self-trapped holes (a peroxide at charge +2) in amorphous In-Zn oxide (In:Zn = 1:1), on atoms within a few Å of an O site at the top of the valence band, originally bonded to Zn at 1.90 Å, Zn at 1.92 Å, In at 2.13 Å, Fermi level at the conduction band minimum, against the perfect film
functional: HSE
remark: a learned potential made the glass; not checked against measurements, and a related check on crystals missed; a single hole may be bound too weakly; one site in one model
ΔEf (charge +1): 1.65 eV

gas-phase dissociative ionization e⁻ + MoCl4(OtBu) → MoCl3(OtBu)⁺ + Cl + 2 e⁻
functional: B2GP-PLYP-D3(BJ)//ωB97X-D3(BJ)
remark: not checked against measurements
thermodynamic threshold energy at 0 K: 10.09 eV

pristine Co(0001), ordered monolayer of the thiol C11H24OS (R-SH → RS* + ½ H2, R = 11-hydroxyundecyl), 5.44 molecules per nm², 2 per cell
functional: rev-vdW-DF2
remark: this kind of calculation missed its lab check
height of the monolayer's topmost atom above that of the uncoated surface, excluding hydrogen atoms: 15.7 Å

amorphous In-Ga-Zn oxide (In:Ga:Zn = 5:1:3), In atom (bonded to 6 O; to 5 O without the defect; 2.85 Å from the defect) at interstitial H (charge -1; as a hydroxyl; nearest metals Zn at 2.5 Å, Zn at 2.6 Å, Zn at 2.6 Å, In at 2.9 Å and In at 2.9 Å)
functional: LAK on r2SCAN geometries
remark: such values missed their lab check, which had only other elements; a learned potential made the glass; metals trap two of the electrons, and in HSE06 such forms are almost never as stable as charge +1; includes a lasting rearrangement of the glass
nuclear quadrupole interaction constant C_Q(¹¹⁵In): -242 MHz

LaRuGe in P4/nmm, tetragonal, r2SCAN structure
functional: GGA-PBEsol
ballistic-limit conductance per cross-sectional area, current crossing the (001) plane: 0.503 ×10¹⁵ S/m²
ballistic-limit conductance per cross-sectional area, current crossing the (100) plane: 0.424 ×10¹⁵ S/m²
ballistic-limit conductance per cross-sectional area, current crossing the (110) plane: 0.432 ×10¹⁵ S/m²
ballistic-limit conductance per cross-sectional area, current crossing the (101) plane: 0.477 ×10¹⁵ S/m²
ballistic-limit conductance per cross-sectional area, current crossing the (111) plane: 0.455 ×10¹⁵ S/m²

surface reaction CCCC(ad) → 2 C2(ad) on the Si-terminated (011) face of PtSi (lattice constants b < a < c)
functional: harmonic transition-state theory on r2SCAN+rVV10//rev-vdW-DF2
remark: the same calculation in rev-vdW-DF2 missed its lab check on barriers
log10 of the rate constant of the forward reaction in s⁻¹ at 200 °C: -22.0
log10 of the rate constant of the forward reaction in s⁻¹ at 300 °C: -15.9
log10 of the rate constant of the forward reaction in s⁻¹ at 400 °C: -11.7
log10(k_rev/s⁻¹) at 300 °C, per site at unit coverages: 2.4

ferroelectric o-phase (Pca21) Hf0.5Zr0.5O2 (111) layer between two grounded Ru (0001) contacts, 6 cation planes thick, ordered alloy, hcp Ru strained to fit the film, abrupt single-domain model, polarization counted from cubic fluorite, with 1 O added for each outermost cation at its top interface, polarized toward the top interface
functional: r2SCAN+rVV10
remark: not checked against measurements
polarisation perpendicular to the film for its central atomic structure at E = 0, relative to Fm-3m fluorite: 39.5 μC/cm²
electric displacement field (D) at the film midplane: 41.9 μC/cm²
out-of-plane strain at the film center relative to bulk with the same in-plane lattice parameters: 0.0 %
bulk value of the average out-of-plane cation–anion polar shift: 0.17 Å

amorphous Al2O3 sandwiched between Mo(110) electrodes with 6.2 additional O atoms/nm², mean line of the regular Mo atoms inside the electrode in a stack
functional: r2SCAN ΔSCF
remark: one small model of the interface; the stack has a lower, rebuilt form
Fermi-level-referenced Mo 3d5/2 binding energy (calibrated with one measured line): 228.07 eV

low-density amorphous structure of InGaZnO4 at 5.53 grams per cubic centimetre, O atom (bonded to 1 In, 1 Ga and 2 Zn at 1.91 to 2.15 Å), defect-free, quenched sample 5
functional: LAK on r2SCAN geometries
remark: such values missed their lab check; a learned potential made the glass
¹⁷O C_Q: 1.97 MHz

zircon-type HfSiO4, B–H complex (B(Si)–H(i)), charge 0, C1 symmetry, local vibrational mode: the highest of 4, mainly a stretch of O-H
functional: r²SCAN
mode kinetic energy fraction on the defect H: 0.94
normalized kinetic energy distribution (KED) weight in the mode for a neighboring O atom 0.97 Å away from the defect's H: 0.06
polar angle θ of the displacement relative to c (defect H): 62 deg

In-Ga-O in the amorphous phase (In:Ga at. ratio 1:2), Ga atom (bonded to 5 O at 1.85 to 2.02 Å), defect-free, quenched sample 1
functional: HSE06 on r2SCAN geometries
remark: such values missed their lab check; a learned potential made the glass; the sign means little, as η is near 1
⁷¹Ga quadrupole coupling constant (C_Q): 10.8 MHz

Si cluster model Si(SiH3)F2-H undergoing Si-H oxidation by H2O2 in water, 3 further explicit waters, etchant at 1 mol/L, multistep oxidation
functional: ωB97M-V/SMD//B3LYP-D4
remark: this method missed its lab check
electronic energy change on forming the reactant complex from the isolated reactants: -29.7 kJ mol⁻¹
electronic energy of TS1 (Si–O bond formation and H transfer) relative to the separated reactants: -14.1 kJ mol⁻¹
electronic energy of the adduct intermediate relative to the separated reactants: -22.2 kJ mol⁻¹
ΔE_elec of the product complex vs. separated reactants: -493.9 kJ mol⁻¹

Si–N bond cleavage in Si(CH3)(NH2)2-NHSiH3 (a cluster model of SiCN) by HF2⁻ in aqueous solution, 3 further explicit waters, etchant at 1 mol/L, associative path
functional: ωB97M-V/SMD//B3LYP-D4
remark: this method missed its lab check
relative electronic energy of intermediate 3 (adduct, separated reactants as zero): -62.1 kJ mol⁻¹
relative electronic energy of TS4 (Si–N bond breaking, separated reactants set to zero): -54.3 kJ mol⁻¹
ΔE_elec of the product complex vs. separated reactants: -75.2 kJ mol⁻¹

bare Ru(0001) versus amorphous Si3N4 with 4.3 NH2 and 4.3 NH per nm², initial uptake of bis(ethylcyclopentadienyl)ruthenium after the inhibitor CF3COOH (100 Pa; a full layer wherever it stays), precursor at 10 Pa
functional: transition-state theory on optB88-vdW//r2SCAN+rVV10 (no better than guessing on published processes)
remark: r2SCAN+rVV10 missed its lab check on sticking probabilities; first steps on ideal surfaces, not a film's selectivity; one patch of a glass that a learned potential made; the slab has a lower form; this approach missed its lab check on selectivity; uptake on Si3N4 may be too high
log10 of the Ru(0001)/Si3N4 uptake rate ratio at 150 °C: -7.3

zb-Al0.75Sc0.25N:B with B on 12.5% of cation sites, stress-free, one quasi-random Al30Sc12B6N48 cell
functional: HSE06 on r2SCAN+rVV10 geometries
remark: not checked against measurements
valence-band maximum relative to that of the wurtzite phase, aligned at the anions: -0.29 eV
lowest unoccupied level relative to that of the wurtzite phase, aligned at the anions: -0.39 eV

Cu(111) under a methylated silica monolayer that faces it with 4 metal-bound oxygens per Si8O12 cell, a model of a low-k dielectric
functional: r2SCAN+rVV10
remark: an idealized interface
shortest Cu-O distance: 2.04 Å
shortest Cu-Si distance: 3.15 Å
work function including the monolayer's own dipole: 3.80 eV
Bader charge of the monolayer per cell: -2.64 e